Crystal & Space group & Functional & Result \\
\hline
Ba$_6$AuP$_2$N & P2$_1$/c & r2SCAN+rVV10 & nearest neighbours (Ba–N) 2.66 Å; nearest neighbours (Ba–P) 3.20 Å; nearest neighbours (Ba–Au) 3.21 Å \\
C$_{14}$H$_9$ClN$_2$ & P2$_1$ & r2SCAN+rVV10 & nearest neighbours (C–H) 1.08 Å; nearest neighbours (C–N) 1.31 Å; nearest neighbours (C–C) 1.37 Å; nearest neighbours (C–Cl) 1.73 Å \\
Na$_3$GdI$_2$Br$_4$ & C2 & r2SCAN+rVV10 & nearest neighbours (Gd–Br) 2.82 Å; nearest neighbours (Na–Br) 2.94 Å; nearest neighbours (Gd–I) 3.06 Å \\
Sc$_8$PSe$_3$S$_4$ & R$\bar{3}$m & r2SCAN meta-GGA & nearest neighbours (Sc–S) 2.57 Å; nearest neighbours (Sc–P) 2.60 Å; nearest neighbours (Sc–Se) 2.75 Å \\